α-quartz silica in P3$_2$21, Si interstitial, charge +3, spin 1/2, about C1 symmetry, nucleus: O with 2 Si at 1.60 to 1.62 Å, 3.28 Å from the atom with the most spin by DFT-HSE06 (remark: this charge is never the stable one) -> ¹⁷O Fermi contact term -6.64 MHz, anisotropic ¹⁷O hyperfine coupling constant b (A∥ = a + 2b) -2.08 MHz, ¹⁷O NQCC -5.22 MHz, quadrupole asymmetry parameter 0.11, atomic spin population (Voronoi partitioning) 0.018 electrons, s-projected spin magnetization within the atom's PAW sphere 0.001 electrons
monoclinic hafnium oxide, Hf interstitial, charge -1, spin 1/2, about C1 symmetry, nucleus: O with 4 Hf at 2.14 to 2.28 Å, 3.55 Å from the atom with the most spin by DD-PBE0 on HSE06 geometries -> ¹⁷O Fermi contact term -4.87 MHz, anisotropic ¹⁷O hyperfine coupling constant b (A∥ = a + 2b) -3.65 MHz, ¹⁷O NQCC 0.41 MHz, atomic spin population (Voronoi partitioning) 0.044 electrons
theta-alumina, O vacancy defect, charge -1, spin 1/2, on the O site with 3 Al at a mean 1.79 Å, about Cs symmetry, nucleus: O with 3 Al at 1.75 to 1.90 Å, 1.9 Å from the atom with the most spin, mean of 2 alike by PBEsol on HSE06 geometries -> ¹⁷O Fermi contact term -52.4 MHz, anisotropic ¹⁷O hyperfine coupling constant b (A∥ = a + 2b) -2.14 MHz, ¹⁷O NQCC 2.43 MHz, atomic spin population (Voronoi partitioning) 0.026 electrons
monoclinic zirconia, C-on-O substitution, charge +1, spin 1/2, on the O site with 3 Zr at a mean 2.09 Å, about C1 symmetry, nucleus: O with 3 Zr at 2.05 to 2.13 Å, 2.72 Å from the atom with the most spin by DFT-HSE06 (remark: this charge is never the stable one) -> ¹⁷O Fermi contact term -12.8 MHz, anisotropic ¹⁷O hyperfine coupling constant b (A∥ = a + 2b) -6.34 MHz, ¹⁷O NQCC 0.78 MHz, quadrupole asymmetry parameter 0.73, atomic spin population (Voronoi partitioning) 0.041 electrons, s-projected spin magnetization within the atom's PAW sphere 0.002 electrons
IGZO (InGaZnO$_4$) in P2/m, Zn vacancy defect adjacent to a W-on-In substitution, Ga and Zn ordered in rows, charge +2, spin 1/2, on the In site with 6 O at a mean 2.19 Å, about C1 symmetry, nucleus: O with 1 Zn at 1.99 Å and 3 In at 2.16 to 2.18 Å, 2.92 Å from the atom with the most spin by DFT-HSE06 (remark: not fully relaxed) -> ¹⁷O Fermi contact term -2.54 MHz, anisotropic ¹⁷O hyperfine coupling constant b (A∥ = a + 2b) -3.30 MHz, ¹⁷O NQCC -0.70 MHz, quadrupole asymmetry parameter 0.64, atomic spin population (Voronoi partitioning) 0.016 electrons, spin-up minus spin-down p occupation in the atom's PAW sphere 0.015 electrons
zircon-type hafnium silicate, O vacancy defect, charge +1, spin 1/2, about Cs symmetry, nucleus: O with 1 Si at 1.66 Å and 2 Hf at 2.14 to 2.26 Å, 3.88 Å from the atom with the most spin by DFT-HSE06 (remark: this charge is never the stable one) -> ¹⁷O Fermi contact term -8.34 MHz, anisotropic ¹⁷O hyperfine coupling constant b (A∥ = a + 2b) -1.59 MHz, atomic spin population (Voronoi partitioning) 0.030 electrons, s-projected spin magnetization within the atom's PAW sphere 0.001 electrons, spin-up minus spin-down p occupation in the atom's PAW sphere 0.006 electrons
zinc oxide (ZnO), Zn vacancy defect, charge +1, spin 3/2, about C3v symmetry, nucleus: O with 3 Zn at 1.91 Å, 3.41 Å from the atom with the most spin by r2SCAN on HSE06 geometries (remark: in a test radical the isotropic part was over 25% off the all-electron value) -> ¹⁷O Fermi contact term -10.2 MHz, anisotropic ¹⁷O hyperfine coupling constant b (A∥ = a + 2b) -8.87 MHz